Computed values

CsCl-type thallium(I) bromide (space group No. 221); r2SCAN+rVV10; zone-center transverse-optic mode frequency ω_TO 44.8 cm⁻¹ [lab value: zone-centre TO phonon 43 cm⁻¹ (infrared reflectivity oscillator fit)]
lanthanum hafnium oxide pyrochlore; HSE06+D3 (remark: the highest polar mode's); zone-center transverse-optic mode frequency ω_TO 517 cm⁻¹
B1 rubidium bromide; MS2; zone-center transverse-optic mode frequency ω_TO 84.7 cm⁻¹ [lab value: zone-centre TO phonon 89.7 cm⁻¹]
kyawthuite (BiSbO4) (space group C2/c); r2SCAN+D4 (remark: the highest polar mode's); zone-center transverse-optic mode frequency ω_TO 708 cm⁻¹
rock salt silver(I) fluoride (space group No. 225); RPBE; zone-center transverse-optic mode frequency ω_TO 124 cm⁻¹ [lab value: zone-centre TO phonon 176 cm⁻¹ (low temperature)]
potassium triniobate (KNb3O8) (space group No. 63); revPBE (remark: the highest polar mode's); zone-center transverse-optic mode frequency ω_TO 949 cm⁻¹
rock salt titanium mononitride; DFT-LDA; zone-center transverse-optic mode frequency ω_TO 553 cm⁻¹
rock salt tin(II) telluride (space group No. 225); r2SCAN meta-GGA (remark: negative for an imaginary frequency, so the structure is unstable in this method); zone-center transverse-optic mode frequency ω_TO -62.7 cm⁻¹ [lab value: zone-centre TO phonon 3.2 meV (rock salt, 4 K)]